Computed values

Nb<sub>6</sub>CS<sub>2</sub> (#14) by DFT (r2SCAN) => optical reflectivity R at 450 nm 54 %, optical reflectivity R at 550 nm 56 %, optical reflectivity R at 633 nm 58 %, optical reflectivity R at 650 nm 59 %
Sr<sub>6</sub>In<sub>2</sub>O (#225) by DFT (r2SCAN) => optical reflectivity R at 450 nm 53 %, optical reflectivity R at 550 nm 45 %, optical reflectivity R at 633 nm 46 %, optical reflectivity R at 650 nm 46 %
La<sub>3</sub>Pd<sub>3</sub>Pt (#44) by DFT (r2SCAN) => optical reflectivity R at 450 nm 48 %, optical reflectivity R at 550 nm 48 %, optical reflectivity R at 633 nm 47 %, optical reflectivity R at 650 nm 46 %
Ca2AuGe2Si (Fmmm) by DFT (r2SCAN) => optical reflectivity R at 450 nm 48 %, optical reflectivity R at 550 nm 45 %, optical reflectivity R at 633 nm 40 %, optical reflectivity R at 650 nm 39 %
Y<sub>3</sub>Mg<sub>3</sub>PdPtCu (#174) by DFT (r2SCAN) => optical reflectivity R at 450 nm 50 %, optical reflectivity R at 550 nm 60 %, optical reflectivity R at 633 nm 64 %, optical reflectivity R at 650 nm 64 %
LaScNi<sub>2</sub>P<sub>2</sub> (#164) by DFT (r2SCAN) => optical reflectivity R at 450 nm 42 %, optical reflectivity R at 550 nm 42 %, optical reflectivity R at 633 nm 43 %, optical reflectivity R at 650 nm 44 %
PtPb4 (P4/nbm) by DFT (r2SCAN) => optical reflectivity R at 450 nm 61 %, optical reflectivity R at 550 nm 62 %, optical reflectivity R at 633 nm 71 %, optical reflectivity R at 650 nm 72 %
MgIr<sub>6</sub>Ga<sub>5</sub> (#65) by DFT (r2SCAN) => optical reflectivity R at 450 nm 45 %, optical reflectivity R at 550 nm 46 %, optical reflectivity R at 633 nm 48 %, optical reflectivity R at 650 nm 49 %
BaAu10In2 (Fmmm) by DFT (r2SCAN) => optical reflectivity R at 450 nm 59 %, optical reflectivity R at 550 nm 72 %, optical reflectivity R at 633 nm 73 %, optical reflectivity R at 650 nm 73 %
La2MgGaN (P4/mmm) by DFT (r2SCAN) => optical reflectivity R at 450 nm 47 %, optical reflectivity R at 550 nm 49 %, optical reflectivity R at 633 nm 54 %, optical reflectivity R at 650 nm 55 %
Ta<sub>2</sub>CrRh (#123) by DFT (r2SCAN) => optical reflectivity R at 450 nm 55 %, optical reflectivity R at 550 nm 57 %, optical reflectivity R at 633 nm 58 %, optical reflectivity R at 650 nm 58 %
β-gold monoselenide (#12) by r²SCAN+rVV10 => optical reflectivity R at 450 nm 47 %, optical reflectivity R at 550 nm 48 %, optical reflectivity R at 633 nm 47 %, optical reflectivity R at 650 nm 47 %
Hf<sub>4</sub>RhPd (#65) by DFT (r2SCAN) => optical reflectivity R at 450 nm 52 %, optical reflectivity R at 550 nm 55 %, optical reflectivity R at 633 nm 59 %, optical reflectivity R at 650 nm 58 %
VFeCoSi (F-43m) by DFT (r2SCAN) => optical reflectivity R at 450 nm 63 %, optical reflectivity R at 550 nm 63 %, optical reflectivity R at 633 nm 58 %, optical reflectivity R at 650 nm 57 %
BaPdAg<sub>2</sub> (#63) by DFT (r2SCAN) => optical reflectivity R at 450 nm 42 %, optical reflectivity R at 550 nm 45 %, optical reflectivity R at 633 nm 50 %, optical reflectivity R at 650 nm 51 %
Na<sub>2</sub>CaZnBi<sub>2</sub> (#26) by r²SCAN+rVV10 => optical reflectivity R at 450 nm 48 %, optical reflectivity R at 550 nm 45 %, optical reflectivity R at 633 nm 43 %, optical reflectivity R at 650 nm 43 %